Simulation summary

CSe2 (P-3m1) by SG4 -> density of electronic states g(E) within roughly 0.4 eV on either side of the Fermi level 0.549 states/eV per atom
Ti$_2$NbAl$_9$ (C2/m), biaxially strained by +1% in the (001) plane by r²SCAN -> density of electronic states g(E) within roughly 0.4 eV on either side of the Fermi level 0.330 states/eV per atom, ΔE vs. the undeformed cell 2.398 meV atom⁻¹, mean in-plane stress σ$_∥$ (positive = tensile) 2.549 GPa
MgScTi$_4$Co$_6$ (I4/mmm) by optB88-vdW -> density of electronic states g(E) within roughly 0.4 eV on either side of the Fermi level 0.830 states/eV per atom, degree of spin polarisation around E$_F$ 11.80 %, largest on-site spin moment 0.569 μ_B
NbMoW2Ru4Co8 (I4mm) by OFR2 -> density of electronic states g(E) within roughly 0.4 eV on either side of the Fermi level 0.857 states/eV per atom
Ti$_2$Ru$_2$CoCuAl$_2$ (I-4) by SOGGA -> density of electronic states g(E) within roughly 0.4 eV on either side of the Fermi level 0.459 states/eV per atom, energy relative to the P-4m2 ordering with 100% unlike pairs -18.82 meV atom⁻¹
W$_3$ZrS$_7$Te (P3m1), P = 2 GPa by HSE06+D3(BJ) (remark: doubtful: the average over energy may be far from the value at the Fermi level itself, and can even change the other way) -> density of electronic states g(E) within roughly 0.4 eV on either side of the Fermi level 0.107 states/eV per atom
MoReS$_2$Te$_2$ (Cm), strained +3.6% in shear between [001] and [010] by HSE03 -> density of electronic states g(E) within roughly 0.4 eV on either side of the Fermi level 0.181 states/eV per atom
C4MnNTe5 (C2/c) by rVV10 -> density of electronic states g(E) within roughly 0.4 eV on either side of the Fermi level 0.450 states/eV per atom, degree of spin polarisation around E$_F$ -6.12 %